{"compound": "yttrium chromium boride (YCr₂B₆)", "space_group": "Immm", "method": "MS2", "DOS near E_F (about ±0.2 eV) [states/eV per atom]": 0.435}
{"compound": "NiB (nickel monoboride)", "space_group": "Pnma", "method": "GGA-PBE", "DOS near E_F (about ±0.2 eV) [states/eV per atom]": 0.398}
{"compound": "Pt4Pd2Si3", "space_group": "Amm2", "system": "+2.25% shear strain between [010] and [100]", "method": "GGA-PBE", "DOS near E_F (about ±0.2 eV) [states/eV per atom]": 0.232, "strain energy E_s [meV atom⁻¹]": 1.905, "τ_shear [GPa]": 1.851}
{"compound": "MoTe2", "system": "sheet", "method": "GGA-PBEsol", "DOS near E_F (about ±0.2 eV) [states/eV per atom]": 0.249}
{"compound": "intermetallic FeNi", "space_group": "R-3m", "experiment": "Fe0.5Ni0.5 (alloy, Fm-3m): ordered moment 2.54 μB (single crystal, for Fe, 300 K, disordered, neutron scattering)", "method": "LDA", "DOS near E_F (about ±0.2 eV) [states/eV per atom]": 1.183, "⟨v_F⟩ [10⁵ m/s]": 3.034, "electron spin polarization in an energy window around E_F [%]": -21.52, "maximum site-projected spin moment [μB]": 2.152}
{"compound": "palladium cobalt boride (PdCoB₂)", "space_group": "Pmn2₁", "system": "lattice parameters set to FeCoB₂ values", "method": "GGA-PBEsol", "DOS near E_F (about ±0.2 eV) [states/eV per atom]": 0.551}
{"compound": "Sr2Fe2O5", "space_group": "P4/mmm", "system": "spins alternating (100) planes", "experiment": "Sr2Fe2O5 (Pnma): ordered moment 4.5 μB (for Fe, 77 K)", "method": "GGA-PBE", "DOS near E_F (about ±0.2 eV) [states/eV per atom]": 0.302, "electron spin polarization in an energy window around E_F [%]": -64.11, "maximum site-projected spin moment [μB]": 3.527, "E − E_FM (reference started ferromagnetic) [meV per Fe atom]": 86.48}
{"compound": "tetragonal cesium superoxide", "method": "LDA", "DOS near E_F (about ±0.2 eV) [states/eV per atom]": 2.024, "⟨v_F⟩ [10⁵ m/s]": 1.056}
{"compound": "Sn2GeSi2", "space_group": "Imm2", "system": "-1.2% uniaxial strain along [100]", "method": "GGA-PBEsol", "DOS near E_F (about ±0.2 eV) [states/eV per atom]": 0.109, "strain energy E_s [meV atom⁻¹]": 0.938, "applied uniaxial stress (σ > 0 for tension) [GPa]": -0.944}
{"compound": "magnesium copper zinc oxide (MgCu₂ZnO₄)", "space_group": "Pm", "system": "lattice parameters set to MgCd₂ZnO₄ values", "method": "vdW-DF", "DOS near E_F (about ±0.2 eV) [states/eV per atom]": 0.793, "maximum site-projected spin moment [μB]": 0.000}
{"compound": "rubidium aluminum carbide (RbAl₃C₅)", "space_group": "Amm2", "method": "GGA-PBE", "DOS near E_F (about ±0.2 eV) [states/eV per atom]": 0.301}
{"compound": "InBPAs", "space_group": "P3m1", "system": "(10-10) plane strained biaxially by +1.6%, remaining dimensions unchanged", "method": "LDA", "DOS near E_F (about ±0.2 eV) [states/eV per atom]": 0.093, "strain energy E_s [meV atom⁻¹]": 6.388, "average of the two in-plane principal stresses (tension taken as positive) [GPa]": 3.577}
{"compound": "yttrium molybdenum silicide (YMoSi)", "space_group": "P4/nmm", "method": "RPBE", "DOS near E_F (about ±0.2 eV) [states/eV per atom]": 0.843}
{"compound": "CsYAg8", "space_group": "C2/m", "system": "on the lattice of CsYZn8", "method": "GGA-PBE", "DOS near E_F (about ±0.2 eV) [states/eV per atom]": 0.414}
{"compound": "AuBe5-type ZrNi₅", "system": "(111) plane strained biaxially by -1.2%", "method": "GGA-PBE", "DOS near E_F (about ±0.2 eV) [states/eV per atom]": 1.150, "electron spin polarization in an energy window around E_F [%]": -21.39, "maximum site-projected spin moment [μB]": 0.256, "strain energy E_s [meV atom⁻¹]": 4.090, "average of the two in-plane principal stresses (tension taken as positive) [GPa]": -4.199}
{"compound": "Ga₂NP", "space_group": "P3m1", "method": "PBE+D4", "DOS near E_F (about ±0.2 eV) [states/eV per atom]": 0.081}
{"compound": "SmLaSb₂Te₂", "space_group": "P4mm", "system": "(100) plane strained biaxially by -0.75%", "method": "GGA-PBEsol", "DOS near E_F (about ±0.2 eV) [states/eV per atom]": 1.470, "electron spin polarization in an energy window around E_F [%]": 84.93, "maximum site-projected spin moment [μB]": 5.317, "strain energy E_s [meV atom⁻¹]": 0.912, "average of the two in-plane principal stresses (tension taken as positive) [GPa]": -0.674}
{"compound": "samarium manganese silicide (SmMn₂Si₂)", "space_group": "I4/mmm", "system": "(001) plane strained biaxially by -3%, remaining dimensions unchanged", "method": "r²SCAN", "DOS near E_F (about ±0.2 eV) [states/eV per atom]": 1.320, "electron spin polarization in an energy window around E_F [%]": 43.95, "maximum site-projected spin moment [μB]": 5.298}
{"compound": "CrTi2HfN4", "space_group": "Pmmm", "system": "+2% biaxial strain in the (001) plane", "method": "GGA-PBE", "DOS near E_F (about ±0.2 eV) [states/eV per atom]": 0.408, "electron spin polarization in an energy window around E_F [%]": -5.43, "maximum site-projected spin moment [μB]": 2.059}
{"compound": "L12 TiZn3", "space_group": "Pm-3m", "method": "rev-vdW-DF2", "DOS near E_F (about ±0.2 eV) [states/eV per atom]": 0.809, "⟨v_F⟩ [10⁵ m/s]": 3.470, "G_VRH [GPa]": 44.81, "Young's modulus E in the Hill approximation [GPa]": 117.5, "C11 [GPa]": 130.5, "C12 [GPa]": 90.87}
{"compound": "intermetallic FeCoPtNi", "space_group": "Pmmm", "method": "PW91", "DOS near E_F (about ±0.2 eV) [states/eV per atom]": 0.693, "⟨v_F⟩ [10⁵ m/s]": 3.436, "electron spin polarization in an energy window around E_F [%]": -47.06, "maximum site-projected spin moment [μB]": 2.932}
{"compound": "intermetallic MnRh₂Lu", "space_group": "Fm-3m", "system": "lattice parameters set to MnRh₂Ti values", "method": "GGA-PBEsol", "DOS near E_F (about ±0.2 eV) [states/eV per atom]": 0.382, "⟨v_F⟩ [10⁵ m/s]": 2.843, "electron spin polarization in an energy window around E_F [%]": 21.19, "G_VRH [GPa]": 84.02, "Young's modulus E in the Hill approximation [GPa]": 227.5, "C11 [GPa]": 340.1}
{"compound": "L12 YIn₃", "method": "GGA-PBE", "DOS near E_F (about ±0.2 eV) [states/eV per atom]": 0.444, "⟨v_F⟩ [10⁵ m/s]": 7.120}
{"compound": "Au (gold)", "system": "(001) plane strained biaxially by +1.6%, remaining dimensions unchanged", "method": "GGA-PBEsol", "DOS near E_F (about ±0.2 eV) [states/eV per atom]": 0.290, "⟨v_F⟩ [10⁵ m/s]": 13.20, "strain energy E_s [meV atom⁻¹]": 8.698, "average of the two in-plane principal stresses (tension taken as positive) [GPa]": 4.987}